First-principles data

r²SCAN+rVV10 run on galena (PbS) (space group Fm-3m), -1.5% uniaxial strain along [110] finished: lowest Γ-point phonon frequency excluding acoustic modes (imaginary reported as negative) = 58.67 1/cm
DFT (PBEsol) run on TiRhZn (space group P-3m1) finished: lowest Γ-point phonon frequency excluding acoustic modes (imaginary reported as negative) = 105.0 1/cm, phonon-induced electrical resistivity parallel to the basal plane at room temperature = 39.55 micro-ohm cm, phonon-limited resistivity along the c axis at room temperature = 53.26 micro-ohm cm, electron-phonon coupling constant λ = 0.388, electron MFP at room temperature = 4.816 nm
hybrid DFT (HSE06) run on AuSi (space group Pnma), with the lattice vectors of AuAl finished: lowest Γ-point phonon frequency excluding acoustic modes (imaginary reported as negative) = 26.06 1/cm
hybrid DFT (HSE06) run on Y2C electride (space group R-3m), +1.5% shear strain between [11-20] and [1-100] finished: lowest Γ-point phonon frequency excluding acoustic modes (imaginary reported as negative) = 127.4 1/cm
DFT (PBEsol) run on GeSiC₂ (space group R3m), 5 GPa finished: lowest Γ-point phonon frequency excluding acoustic modes (imaginary reported as negative) = 159.9 1/cm, directionally averaged lattice thermal conductivity κL at room temperature = 201.4 W/(m·K), lattice contribution to the c-axis thermal conductivity at room temperature = 141.8 W/(m·K), Tr(κL)/3 at room temperature with zero isotopic mass variance = 263.1 W/(m·K)
MACE-MPA-0 (machine-learned potential) run on La₂Ni₃Ge (space group P-6m2), under biaxial strain of +1% in the (0001) plane finished: lowest Γ-point phonon frequency excluding acoustic modes (imaginary reported as negative) = 71.38 1/cm
DFT (LDA) run on α-PbO (space group P4/nmm) finished: lowest Γ-point phonon frequency excluding acoustic modes (imaginary reported as negative) = 86.31 1/cm
PET-OMat-S+D3(BJ) (machine-learned potential) run on Al5PSb4 (space group I-4) finished: lowest Γ-point phonon frequency excluding acoustic modes (imaginary reported as negative) = 81.99 1/cm, directionally averaged lattice thermal conductivity κL at room temperature = 25.22 W/(m·K), in-plane (⊥ c) lattice thermal conductivity at room temperature = 25.71 W/(m·K), lattice contribution to the c-axis thermal conductivity at room temperature = 24.26 W/(m·K), Tr(κL)/3 at room temperature with zero isotopic mass variance = 25.55 W/(m·K)
hybrid DFT (HSE06) run on CoB (space group P-6m2), with the lattice vectors of RuB finished: lowest Γ-point phonon frequency excluding acoustic modes (imaginary reported as negative) = -410.7 1/cm
DFT (r2SCAN) run on layered LiMoO2 (space group R-3m), at 2 GPa finished: lowest Γ-point phonon frequency excluding acoustic modes (imaginary reported as negative) = 276.6 1/cm
PET-OMat-S (machine-learned potential) run on Ti₄Fe (space group I4/m), 12 GPa finished: lowest Γ-point phonon frequency excluding acoustic modes (imaginary reported as negative) = 81.38 1/cm
DFT (PBEsol) run on Sr₂BN₂I (space group R-3m) finished: lowest Γ-point phonon frequency excluding acoustic modes (imaginary reported as negative) = 50.69 1/cm, directionally averaged lattice thermal conductivity κL at room temperature = 4.112 W/(m·K), in-plane (⊥ c) lattice thermal conductivity at room temperature = 5.122 W/(m·K), lattice contribution to the c-axis thermal conductivity at room temperature = 2.090 W/(m·K), Tr(κL)/3 at room temperature with zero isotopic mass variance = 4.130 W/(m·K), ⟨ε∞⟩ = 4.036
DFT (PBEsol) run on K₂AgOBr (space group P4/mmm) finished: lowest Γ-point phonon frequency excluding acoustic modes (imaginary reported as negative) = 45.51 1/cm, ⟨ε∞⟩ = 3.629, orientationally averaged refractive index in the long-wavelength limit = 1.905, birefringence Δn (ne − no) = 0.185
HSEsol run on Ca₂VN₃ (space group C2/c), with the lattice vectors of Ca₂NbN₃ finished: lowest Γ-point phonon frequency excluding acoustic modes (imaginary reported as negative) = -296.2 1/cm
PET-MAD-S 1.6 (machine-learned potential) run on Cu2GeTe3 (space group Imm2), -1% biaxial strain in the (010) plane finished: lowest Γ-point phonon frequency excluding acoustic modes (imaginary reported as negative) = 51.78 1/cm
DFT (r2SCAN) run on K₂GaBiO₄ (space group P2/m) (remark: doubtful: two programs disagree under PBEsol) finished: lowest Γ-point phonon frequency excluding acoustic modes (imaginary reported as negative) = -94.26 1/cm